First-principles data

Q: What does r2SCAN+D3(BJ) give for SnZr2S3Se3 (R3)?
A: The photon energy at which the absorption coefficient reaches 10 μm⁻¹ is 1.417 eV, the optical reflectance for 589 nm light is 31.81 %, the real refractive index (589 nm) is 3.413, the extinction coefficient k at 589 nm is 0.740, the real refractive index (193 nm) is 2.235 and the extinction coefficient k at 193 nm is 2.202.

Q: What does B1WC give for Cd2 In1 Na1 S4 (Fmm2, no. 42)?
A: The median optical transition energy E_med is 6.765 eV.

Q: What does MS-PBEl give for Ga2 Se2 Te1 (I4_1md, no. 109) (+0.5% biaxial strain parallel to (100))?
A: The strain energy is 0.250 meV/atom and the average in-plane normal stress (+ tensile, − compressive) is 0.300 GPa.

Task: estimate the GGA-PBEsol result for Co1 Pt1 Rh6 (Cmmm, no. 65).
Answer: total magnetic moment per atom 0.32 μB/atom